PET-OMAD-S (machine-learned potential) predicts that Ga5AlN5P (space group P3m1) (+4.5% biaxial strain in the (0001) plane) has a volume per atom of 13.3 Å³/atom.